{"compound": "a-In–Ga–Zn–O with cation ratio In:Ga:Zn = 1:1:4", "system": "O atom (bonded to 1 In and 3 Zn; 2.70 Å from the defect) at an O vacancy holding one H (charge -1; as H on metal; the missing O was bonded to 1 Ga and 3 Zn; nearest metals Ga at 1.7 Å, Zn at 2.0 Å, Zn at 2.5 Å, Zn at 2.6 Å and Zn at 3.3 Å)", "method": "r2SCAN", "remark": "not checked against measurements; a learned potential made the glass; it may ionize in a larger cell; metals trap two of the electrons, and in HSE06 such forms are almost never as stable as charge +1; includes a lasting rearrangement of the glass; without the cell's charged background, about 0.2 eV higher per unit of positive charge; with the core hole its sign may differ", "initial-state O 1s binding-energy shift (relative to its element's mean in the defect-free film) [eV]": -0.10, "initial-state O 1s binding-energy shift (relative to the same atom without the defect) [eV]": 0.31}
{"compound": "gaseous P(iPr)Cl2", "system": "name: dichloro(isopropyl)phosphine", "method": "binary-encounter-Bethe (BEB) theory on Hartree-Fock orbitals with an ωB97M-V threshold", "remark": "not checked against measurements", "total electron-impact ionization cross section at 70 eV [Å²]": 17.1, "total electron-impact ionization cross section at 100 eV [Å²]": 16.5, "total electron-impact ionization cross section at 200 eV [Å²]": 12.8, "total electron-impact ionization cross section at 500 eV [Å²]": 7.39, "total electron-impact ionization cross section at 1000 eV [Å²]": 4.44}
{"compound": "LiIrSn4", "space_group": "I4/mcm", "system": "structure optimized with r2SCAN", "method": "LAK + Boltzmann transport with a constant relaxation time", "remark": "the same calculation in r2SCAN missed its lab check on Hall coefficients for a constant mean free path; the mean Hall coefficient's sign depends on the scattering that is assumed; so anisotropic that a polycrystal's value can lie far from the mean", "ordinary weak-field Hall coefficient at 295 K (negative if electron-like) (field along a) [×10⁻¹⁰ m³/C]": 17.1, "ordinary weak-field Hall coefficient at 295 K (negative if electron-like) (field along c) [×10⁻¹⁰ m³/C]": 0.360, "ordinary weak-field Hall coefficient at 295 K (negative if electron-like) (averaged over directions) [×10⁻¹⁰ m³/C]": 11.5}
{"compound": "the gas-phase reaction MgBr2 → MgBr + Br", "method": "ωB97M(2)//PBE0-D3(BJ)", "remark": "not checked against measurements", "bond dissociation enthalpy at 298 K [kJ/mol]": 388.9}